Calculated properties

Calculations on Ni₃Ir₂PtCu₉ (space group Cm) with PBEsol yield a mean density of states in a window of roughly ±0.4 eV centred on EF of 0.787 states/eV per atom, a spin polarisation of the electronic states near the Fermi level of -17.16 % and a largest atomic spin magnetic moment of 0.423 Bohr magnetons.
Calculations on CoCu₆ (space group R3̄) with PBEsol+SOC yield a mean density of states in a window of roughly ±0.2 eV centred on EF of 0.719 states/eV per atom, a largest atomic spin magnetic moment of 1.369 Bohr magnetons and a max. abs. orbital moment on a single atom of 0.107 Bohr magnetons.
Calculations on AgCu₂In₅ (space group Cm) with r²SCAN+SOC (remark: doubtful: the k-mesh, or the interpolation on it, may be too coarse) yield a mean density of states in a window of roughly ±0.2 eV centred on EF of 0.315 states/eV per atom.
Calculations on La₅TlSe₄ (space group I4/m) with PBEsol yield a mean density of states in a window of roughly ±0.2 eV centred on EF of 0.488 states/eV per atom.
Calculations on HfWTi₂Si₄ (space group Pmm2) (external pressure of 12 GPa) with vdW-DF3-opt2 yield an average volume per atom of 14 A^3/atom.
Calculations on LiCd₂InTe₄ (space group I4̄2m) with PET-OMAD-S (machine-learned potential) yield a softest optical mode frequency at q = 0 (negative if unstable) of 38.37 cm-1.
With PBEsol+DMFT, we obtain for CuAgPtNiAl₄ (space group Pmmm) a calculated bandgap of 0.0 eV.
Calculations on Zr₄C₂NO (space group Cmmm) with r²SCAN yield a mean density of states in a window of roughly ±0.4 eV centred on EF of 0.271 states/eV per atom.
With PET-MAD-S 1.6 (machine-learned potential), we obtain for ordered In₀.₅Ga₀.₅As (space group Cmmm) an average volume per atom of 21 A^3/atom.
Calculations on LiAg₂ (space group Fd3̄m) with SevenNet-0 (machine-learned potential) yield a softest optical mode frequency at q = 0 (negative if unstable) of -31.16 cm-1.
With PET-OMAD-S (machine-learned potential), we obtain for ordered Ta₁.₅Nb₀.₅Mo (space group I4/mmm) (67% unlike-species pairs, I4/mmm ordering) a G_VRH of 41.33 GPa, an aggregate Young's modulus Y (VRH) of 115.8 GPa, a maximum zone-centre vibrational frequency of the computational cell of 223.5 cm-1, an energy relative to the P4/mmm ordering of 15.59 meV/atom, a Hill-averaged Poisson ratio of 0.401 and a longitudinal wave speed cL in a polycrystal of 4.263 km s⁻¹.
Calculations on Ru₂NiAl₂ (space group I4mm) ([001] axis strained uniaxially by +1.2%) with PET-OMat-S (machine-learned potential) yield an average volume per atom of 13 A^3/atom.
With HSE06+D3(BJ), we obtain for C₂₆H₁₆O₂ (space group P2₁/c) (under biaxial strain of +2% in the (010) plane) (remark: doubtful: the cell isn't fully relaxed) a calculated direct band gap of 2.622 eV, a hole eff. mass (directional harmonic avg.) of 2.096 m0, a total energy per atom referenced to zero strain of 0.379 meV/atom and a half-trace of the in-plane stress tensor (compression negative) of 0.380 GPa.
Calculations on RuAuCd₂In₂ (space group P4/mmm) with r²SCAN+SOC (remark: doubtful: it includes the strain energy of another functional's geometry) yield an E_f of 0.0 eV/atom.
With LDA, we obtain for Ca2CrO4 (space group I4/mmm) a mean density of states in a window of roughly ±0.2 eV centred on EF of 0.331 states/eV per atom, a spin polarisation of the electronic states near the Fermi level of 85.05 % and a largest atomic spin magnetic moment of 1.585 Bohr magnetons.
With r²SCAN, we obtain for ordered Mg₂Sn₀.₅Si₀.₅O₄ (space group P3m1) ([11̄00] axis strained uniaxially by +1%) a unit-cell parameter a of 6.050 Å, a unit-cell edge length c of 5.010 Å, a density of 3.923 g/cm3, a mean nearest-neighbour distance of 1.857 Å, a distance from oxygen to the closest atom in its first coordination shell of 1.645 Å and a maximum distance from O to its first-shell neighbors of 2.129 Å.
With AM05+U, we obtain for FeSbO₄ (space group I4₁md) (under biaxial strain of +2.4% in the (001) plane) a magnetic moment per atom of 0.0 μB/atom.
Calculations on TiCrP (space group P6̄2m) (under biaxial strain of +0.8% in the (0001) plane) with PBEsol+DMFT yield a long-time d-shell moment in the paramagnet (maximum over sites) of 0.265 Bohr magnetons, a highest instantaneous on-site magnetic moment of the d electrons of 1.926 Bohr magnetons and a QP mass enhancement of 1.281.
Calculations on MgRh₄Al₃ (space group Cmmm) with PET-MAD-S 1.6 (machine-learned potential) yield an energy relative to the P4/mmm ordering of -0.297 meV/atom.
With MS1, we obtain for ordered In₀.₇₅Ga₀.₂₅P₀.₅Sb₀.₅ (space group Pm) (remark: doubtful: it includes the strain energy of another functional's geometry) an E_f of -0.1 eV/atom.
With r²SCAN, we obtain for ScInS₂ (space group R3̄m) a bulk elastic modulus of 53 GPa.
With HSE06+D3, we obtain for C₆Cl₆ (space group P2₁/c) a density of 1.961 g/cm3, a mean nearest-neighbour distance of 1.547 Å, a unit-cell parameter a of 8.199 Å, a b-axis lattice constant of 3.933 Å, a unit-cell edge length c of 16.80 Å and a conventional-cell β of 117.1 deg.
With SevenNet-l3i5 (machine-learned potential), we obtain for Sc2PAlO6 (space group R3) a G_VRH of 31.89 GPa, an aggregate Young's modulus Y (VRH) of 87.44 GPa, an elastic constant C11 of 216.2 GPa, an elastic constant C12 of 128.8 GPa, an elastic constant C13 of 74.71 GPa and an elastic constant C33 of 115.0 GPa.
With HSE06, we obtain for HfZr₂CoNi₂Al₃ (space group Amm2) (under biaxial strain of +1% in the (001) plane) a mean density of states in a window of roughly ±0.2 eV centred on EF of 0.467 states/eV per atom, a total energy per atom referenced to zero strain of 1.965 meV/atom and a half-trace of the in-plane stress tensor (compression negative) of 2.049 GPa.
With rev-vdW-DF2, we obtain for Sb (space group R3̄m) a density of 6.199 g/cm3, a mean nearest-neighbour distance of 2.928 Å, a unit-cell parameter a of 4.239 Å, a unit-cell edge length c of 25.16 Å and a Sb-site bond length averaged over the 3 nearest neighbours of 2.928 Å. Experimentally, Sb (alpha (grey), rhombohedral, R-3m) has a density of 6.68 g/cm³ (298 K).
Calculations on Sn₃S₄Te₂ (space group P3m1) (under biaxial strain of +2% in the (0001) plane) with rev-vdW-DF2 yield an average volume per atom of 26 A^3/atom.
With PBEsol, we obtain for ordered GaP₀.₅As₀.₂₅Sb₀.₂₅ (space group P3m1) (+3% biaxial strain parallel to (0001), zero out-of-plane strain) a calculated bandgap of 0.0 eV.
With GAM, we obtain for ordered Mg₀.₅Cd₀.₅TlF₃ (space group P4/mmm) (external pressure of 6 GPa) an average volume per atom of 15 A^3/atom.
Calculations on wolframite-type MnMoO4 (space group P2/c) (-0.75% biaxial strain in the (001) plane) with HSE06 yield a largest atomic spin magnetic moment of 4.498 Bohr magnetons.
With PBEsol, we obtain for TaB3 (space group R-3m) an E_f of -0.5 eV/atom.
With PET-MAD-S 1.6 (machine-learned potential), we obtain for BaZnGa2Cd (space group I-4m2) an E_f of -0.4 eV/atom.
With MACE-MPA-0 (machine-learned potential), we obtain for Ag₆Cu (space group R3̄) an average volume per atom of 17 A^3/atom.